Simulation summary

Q: What does r2SCAN+rVV10 give for Ca4Cd3Pb (space group Im-3m)?
A: The mean surface energy of the equilibrium morphology is 0.857 J m-2, the surface area fraction of the dominant form on the equilibrium crystal shape is 58 %, the flatness of the crystal's equilibrium form is 1, the Wulff shape elongation is 1, the ECS sphericity is 0.95 and the formation energy at a particle size of 5 nm is -0.301 eV per atom.

Task: estimate the r2SCAN result for 6H-perovskite Ba3Ir2O9Zr.
Answer: bulk modulus B_0 153 GPa

Q: What does r2SCAN give for MgMo2O4 (space group Fd-3m)?
A: The formation energy per atom is -2.07 eV per atom.

Q: What does r2SCAN give for DySb (space group Fm-3m) (remark: 4f levels left out)?
A: The calculated energy gap is 0.00 eV.

Q: What does r2SCAN give for MnPt5Si (space group P4/mmm)?
A: The net magnetization is 0.62 μB/atom.

Q: What does r2SCAN give for BiCaClO2 (space group P2_1/m)?
A: The ρ_calc is 5.31 g/cm^3, the E_hull (compound itself excluded from the hull) is -62 meV/atom and the cohesive energy is 4.49 eV per atom.

Task: estimate the G0W0 with spin-orbit coupling result for Sr2ZnWO6 (space group P21/c).
Answer: calculated energy gap 4.95 eV

Task: estimate the HSE06 result for Cu2Se3SiTeZn (space group Cm).
Answer: calculated smallest direct gap 1.38 eV and calculated energy gap including spin-orbit interaction 1.30 eV

Q: What does r2SCAN give for Mn5O12Si3 (space group C2/c)?
A: The ρ_calc is 4.43 g/cm^3, the E_hull (compound itself excluded from the hull) is 49 meV/atom and the cohesive energy is 5.65 eV per atom.

Q: What does r2SCAN give for B4GdMo (space group Pbam) (remark: the magnetic order is undecided)?
A: The site magnetic moment (max.) is 6.97 Bohr magnetons, the magnetic polarization J is 1.27 T and the E(lowest non-FM order) − E(FM) is 0.0 meV per magnetic atom.

Q: What does HSE06 give for pyrochlore Ho2O7Pt2 (remark: 4f levels left out)?
A: The calculated smallest direct gap is 3.67 eV and the calculated energy gap including spin-orbit interaction is 3.09 eV.

Task: estimate the r2SCAN result for a lithium interstitial (Li_i) in Cd4O5Zn (space group R3m) (remark: may include the filling of a band).
Answer: binding energy (BE) of one additional Li atom 2.43 eV and insertion voltage for a single Li atom 2.43 V

Q: What does the study of a defect (r2SCAN, along one configuration coordinate) give for V on Si's site in moganite (SiO2) (space group C2/c)?
A: The defect luminescence FWHM at 300 K is 0.86 eV and the HR factor of the defect is 9.3.

Task: estimate the r2SCAN result for AlIr3Sc2 (space group Cmmm).
Answer: bulk modulus B_0 200 GPa

Task: estimate the r2SCAN result for a (111) slab of BaF8PbSr2 (space group I4/mmm).
Answer: E_surf 0.45 J m-2

Q: What does r2SCAN give for a (31-1) slab of C3Hf2Nb2 (space group C2/m)?
A: The workfunction is 3.80 eV.